crystal	case	functional	formed Mo-N bond length in the final state (FS) [Å]
(0001) surface of β-Si₃N₄ covered by 6.0 NH₂ and 6.0 NH per nm²	reaction Mo(CO)6 → Mo(CO)5* + CO (neutral ligand's displacement), 1.50 nm² cell	r2SCAN+rVV10	2.39